{"formula": "Cs4Sb2I3Cl9", "sg": "P4mm", "xc": "HSEsol", "energy of formation [eV per atom]": -1.35}
{"formula": "PdIn2Se4", "sg": "#164", "xc": "r²SCAN+rVV10", "energy of formation [eV per atom]": -0.52}
{"formula": "MgZnHfGeO6", "sg": "#14", "case": "spin-unpolarized", "xc": "DFT-r2SCAN", "energy of formation [eV per atom]": -2.55}
{"formula": "Ca2TaWO6", "sg": "#14", "xc": "DFT-r2SCAN", "largest atomic moment [μB]": 1.20, "magnetisation [T]": 0.00, "lead of parallel spins over the best other order [meV per magnetic atom]": -88}